Formula & Space group & Case & Method & DOS within ~0.4 eV of E$_F$ [states/eV per atom] \\
\hline
Rh$_2$YZn$_3$ & P6/mmm, No. 191 & neutral Zn monovacancy, 36 atoms per supercell & DFT-HSE06 & 0.405 \\